Computed values

With DFT-PBEsol, we obtain for a nanosheet of ordered MoS1.5Te0.5 (ε_biax = +3% in plane) a hole effective mass (harmonic mean over directions) of 2.982 mₑ, a strain energy of 23.31 meV per atom and a mean normal membrane stress (tension positive) of 4.108 N/m.